Simulation summary

Formula & System & Theory & Remark & Shortest Hf-O bond distance [Å] & Longest Hf-O bond distance [Å] & Substrate–adsorbate bond distance d(Hf–O) [Å] \\
\hline
OH-terminated amorphous HfO₂ (6.7 OH nm⁻²) & surface Hf atom (bonded to 6 O, and to O of the adsorbate; 3.2 Å below the adsorbate-free surface's top heavy atom) beside intact adsorbed SiMe3(OMe), coverage 0.84 per nm² & r2SCAN+rVV10 & one small patch, and a learned potential made the glass & 2.01 & 2.27 & 2.39 \\